[AM05] Mg2LaCo9 [#166]: ΔH_f = 0.02 eV atom⁻¹
[HSE06@PBE] Al5NP4 [#44]: calculated energy band gap = 1.29 eV
[BEEF-vdW] V2ZnN(10-10) [#194], film thickness 5.0 Å: average DOS within approximately ±0.2 eV of the Fermi level = 0.920 states/eV per atom
[HSE06] MnGa2O4 [C2/m], (110) surface, 11.5 Å film (remark: not the ground state): electron affinity = 3.45 eV
[PBEsol] Ti4CrN5 [#166], neutral Cr vacancy (V(Cr)), 40 atoms per supercell: average DOS within approximately ±0.4 eV of the Fermi level = 0.409 states/eV per atom, spin polarization near E_F = 0.34 %, total spin magnetic moment of the cell = 5.133 Bohr magnetons, maximum site-projected spin moment = 1.739 Bohr magnetons
[PBEsol] thortveitite-type indium pyrosilicate, Nb substitutional on In (Nb(In)), 1 out of 6 (remark: doubtful: the moment doesn't fit the electron count, so bands are partly filled on this k-mesh): total spin magnetic moment of the cell = 1.332 Bohr magnetons, maximum site-projected spin moment = 0.946 Bohr magnetons
[HISS] ScCuOS [P4/nmm], (101) surface, 13.2 Å film (remark: doubtful: it includes the strain energy of another functional's geometry): surface energy σ = 0.19 J m⁻²
[r2SCAN] Au5Ag4Al [P4/mmm], (110) surface, 8.3 Å film: work function Φ = 4.61 eV
[HSE06] potassium fluoride(110) [#221], film thickness 6.7 Å: ionization potential = 6.81 eV [expt.: KF (Fm-3m): ionisation energy = 10.44 eV (photoelectric threshold)]
[PBEsol] Sr2Zn3O5, (010) thin film, ~8 Å thick, indexed on the ordered crystal's axes: calculated energy band gap = 1.50 eV
[r2SCAN] Ba5Cd6 [#187]: average DOS within approximately ±0.4 eV of the Fermi level = 0.869 states/eV per atom
[PET-OMat-S (machine-learned potential)] Ni3InBi [#187]: volume per atom = 16.7 Å^3/atom
[HSE06] LaYPd5Ga2 [P4/mmm], neutral La-on-Y antisite, 36-atom cell: average DOS within approximately ±0.4 eV of the Fermi level = 0.418 states/eV per atom
[TM] Cu2ZnSiS3Te [#8]: direction-averaged hole mass m_h (harmonic mean) = 0.779 m0
[PBEsol+DMFT] TiSi4C5 [#82]: highest long-lived on-site d-electron moment in the paramagnetic (PM) phase = 0.000 Bohr magnetons, largest instantaneous d-shell magnetic moment = 1.409 Bohr magnetons
[TASK] lithium cyanide(010) [#62], film thickness 9.1 Å: electron affinity = 0.82 eV
[HSE06] MnFeB3(001) [#63], film thickness 8.8 Å: work function Φ = 5.06 eV
[r2SCAN-L] BaMgAuZn [R3m], neutral Mg-on-Au antisite, 32-atom cell, from the pure elements (remark: doubtful: it includes the strain energy of another functional's geometry): defect formation energy = 1.61 eV
[PBEsol] InGa2Al3As6 [#146]: calculated widest band gap in the vicinity of the Fermi level = 0.756 eV, calculated energy separation between the highest filled and lowest empty states = 0.756 eV
[PBEsol] RhCo3Pt, (11-20) thin film, ≈8 Å thick, Rh → Ni substitution at the outermost Rh sites: calculated energy band gap = 0.00 eV
[r2SCAN] Ru2Co3Ni2 [#160]: ΔH_f = 0.17 eV atom⁻¹
[r2SCAN+rVV10] MgPt6Sn [P4/mmm]: average DOS within approximately ±0.4 eV of the Fermi level = 0.583 states/eV per atom
[HSE06] Ni3AuInBi [#156], Hg substitutional on In (Hg(In)), 1 out of 6: average DOS within approximately ±0.4 eV of the Fermi level = 0.365 states/eV per atom
[r2SCAN] Zr2CoPd3Ge3 [#38]: ΔH_f = -0.58 eV atom⁻¹